When Fe2Pt2NiAuCu2 (P-4m2) (1 + 1 superlattice) is calculated with DFT-r2SCAN, the density of states within about 0.4 eV of the Fermi energy is 0.413 states/eV per atom, the electron spin polarization in an energy window around E<sub>F</sub> is -42.69 % and the largest atomic spin magnetic moment is 3.322 μ_B.
When orthorhombic Ba-Au-Sn compound BaAuSn (#62) is calculated with r²SCAN+SOC, the density of states within about 0.4 eV of the Fermi energy is 0.558 states/eV per atom.
When tetragonal Ge<sub>2</sub>Mn<sub>2</sub>Mo<sub>2</sub>TaV (#115) (2 + 2 superlattice) is calculated with DFT-PBEsol, the density of states within about 0.4 eV of the Fermi energy is 0.829 states/eV per atom and the electron spin polarization in an energy window around E<sub>F</sub> is -30.20 %.
When TiTaCo (Fmmm) is calculated with DFT-PBEsol, the density of states within about 0.4 eV of the Fermi energy is 1.179 states/eV per atom.
We ran vdW-DF on orthorhombic iridium germanide IrGe (#62) and found that its density of states within about 0.4 eV of the Fermi energy is 0.505 states/eV per atom.
We ran DFT-PBEsol on orthorhombic diiron carbide (Fe<sub>2</sub>C) (#58) and found that its density of states within about 0.4 eV of the Fermi energy is 0.842 states/eV per atom, its electron spin polarization in an energy window around E<sub>F</sub> is -50.43 % and its largest atomic spin magnetic moment is 1.496 μ_B.
We ran vdW-DF2 on monoclinic Ti-Rh compound TiRh<sub>2</sub> (#12) and found that its density of states within about 0.4 eV of the Fermi energy is 0.771 states/eV per atom.
We ran DFT-r2SCAN on monoclinic rhenium molybdenum boride ReMoB<sub>2</sub> (#13) (2 + 2 superlattice) and found that its density of states within about 0.4 eV of the Fermi energy is 0.482 states/eV per atom.
When tetragonal Hf-Ta-Mn compound HfTaMn<sub>2</sub> (#123) is calculated with SCAN, the density of states within about 0.4 eV of the Fermi energy is 0.672 states/eV per atom, the electron spin polarization in an energy window around E<sub>F</sub> is -46.56 % and the largest atomic spin magnetic moment is 0.376 μ_B.
When orthorhombic iridium rhodium silicide IrRhSi<sub>2</sub> (#31) (2 + 2 superlattice) is calculated with SG4, the density of states within about 0.4 eV of the Fermi energy is 0.311 states/eV per atom.
When hexagonal Nb-Ta-Al-Ga compound Nb<sub>2</sub>Ta<sub>2</sub>AlGa (#187) (1 + 1 superlattice) is calculated with MN12-SX, the density of states within about 0.4 eV of the Fermi energy is 0.529 states/eV per atom.
We ran DFT-PBEsol on SrAgIn2Sn (I4mm) and found that its density of states within about 0.4 eV of the Fermi energy is 0.257 states/eV per atom.